Simulation summary

SiO₂ (space group P6₂22) by r2SCAN meta-GGA (remark: doubtful: it includes the strain energy of another functional's geometry) => structural energy difference relative to the C2/c form 6.39 meV atom⁻¹